{"compound": "wurtzite-stannite Cu2ZnSiSe4", "method": "an optimally tuned hybrid (PBE-based, with a spin-orbit correction)", "theoretical excess of the least direct gap over the band gap, by the optimally tuned hybrid [eV]": 0.00}
{"compound": "Mg8ZnN6", "space_group": "C2/m", "method": "DFT (r2SCAN)", "volume [Å³ per atom]": 11.5}
{"compound": "Ag2HgGeS4", "space_group": "Pna21", "system": "(100) surface", "method": "RPBE", "remark": "relaxed again to a volume 8% larger than its try's", "adsorption energy of H by RPBE [eV]": 0.85}
{"compound": "ZnNiO2", "space_group": "R-3m", "method": "hybrid DFT (HSE06)", "theoretical band gap [eV]": 3.31}
{"compound": "CoRu3", "space_group": "P63/mmc", "method": "DFT (r2SCAN)", "energy of the cheapest swap of two unlike atoms [eV]": -0.08}
{"compound": "Bi3O2F5", "space_group": "Pnma", "method": "DFT (r2SCAN)", "volume [Å³ per atom]": 14.7}
{"compound": "tetragonal Er2CuAl", "space_group": "P4/mmm", "method": "r²SCAN+rVV10", "density [g/cm³]": 8.43, "energy above competing phases [meV/atom]": 28, "states at Fermi level [per eV per atom]": 0.61}
{"compound": "tetragonal ordered Mg0.25Cd0.5Zn0.25Te", "space_group": "I-4", "method": "HSE06 with spin-orbit coupling where it matters, at 300 K", "density-of-states mass of the holes in HSE06 [mₑ]": 0.91}
{"compound": "orthorhombic Sr2CdAs2", "space_group": "Cmc21", "system": "neutral cadmium vacancy", "method": "r²SCAN+rVV10", "change of the net moment by a vacancy [μB]": 0.00}
{"compound": "Sn6SiO8", "space_group": "P63mc", "method": "DFT (r2SCAN)", "formation energy [eV per atom]": -1.68}
{"compound": "SrCu7P8N16", "space_group": "I-4", "system": "(101) surface", "method": "DFT (r2SCAN)", "surface energy [J/m²]": 0.38}
{"compound": "AgCuZnSiTe4", "space_group": "I-4", "system": "(103) surface", "method": "r²SCAN+rVV10", "surface energy [J/m²]": 0.48}